First-principles data

| Compound | Case | Functional | Remark | Mean energy of the lowest Zr d minority-channel level in the conduction band above the VB edge [eV] | Minimum energy of the lowest spin-minority Zr d level in the CB, measured from the valence band maximum [eV] | Minority-spin lowest Zr d band top in the conduction band, referenced to the valence band maximum [eV] | Filling of the lowest minority-spin Zr d level in the conduction band [%] | Share on Zr of the lowest minority-spin Zr d level in the conduction band [%] |
|---|---|---|---|---|---|---|---|---|
| bulk GaN (P63mc) in which zirconium occupies 6.25% of the gallium positions (impurity density 2.7×10²¹ cm⁻³) | periodic array of neutral dopants, at the undoped r2SCAN lattice, no spin-orbit coupling | TASK on r2SCAN geometries | not checked against measurements; dopant states pin the Fermi level, so the carrier count is an estimate | 5.09 | 4.93 | 5.15 | 0.0 | 66 |